First-principles data

- C13H8Cl4N2 (P-1, triclinic): DFT-HSE06 theoretical bandgap 3.83 eV
- LaPoI (Pmmn, orthorhombic): r2SCAN+rVV10 principal EFG component V_zz at the La site 2.91 ×10²¹ V/m², asymmetry parameter η of the La EFG tensor 0.80, unsigned quadrupole coupling constant (QCC) of La 14.5 MHz, highest La NQR frequency 2.90 MHz, principal EFG component V_zz at the Po site 2.94 ×10²¹ V/m², asymmetry parameter η of the Po EFG tensor 0.23
- MnSO4·4H2O (P21/c): r2SCAN+U+rVV10 shifted to the HSE06 gap principal refractive index at 589 nm (axis close to the bc-plane normal) 1.54, b-axis refractive index at 589 nm 1.56, n (λ = 589 nm, E at 5° to c) 1.56; vs observed: refractive index 1.518 (at 589 nm)
- NdNiC2 (Amm2, orthorhombic): DFT-r2SCAN Nd 5d PDOS per atom integrated over occupied states 2.1, occupied Nd 5d band center relative to the Fermi level -3.58 eV, Ni 3d PDOS per atom integrated over occupied states 8.7, occupied Ni 3d band center relative to the Fermi level -2.65 eV, C 2p PDOS per atom integrated over occupied states 3.2, occupied C 2p band center relative to the Fermi level -5.37 eV
- ZnGa2Al4 (R-3m): DFT-r2SCAN ΔE_f 0.07 eV atom⁻¹
- Tl3RhPa2Se6 (C2/m, monoclinic): r2SCAN+rVV10 ΔE_f -1.04 eV atom⁻¹
- NaLiZn2Cl6 (C2/c, monoclinic): r2SCAN+rVV10 electron density-of-states effective mass 0.48 m₀, effective density of states at the conduction band edge at 300 K 8.2e+18 cm^-3, energy distance from the lowest conduction band to the next 0.91 eV, hole effective mass 2.2 m₀, valence band DOS mass 5.3 m₀, N_V (300 K) 3e+20 cm^-3
- SrBeNpN3 (P21/m, monoclinic): DFT-r2SCAN average Bader volume of Sr 17.8 Å^3, average Bader volume of Be 1.6 Å^3, average Bader volume of Np 16.7 Å^3, average Bader volume of N 16.9 Å^3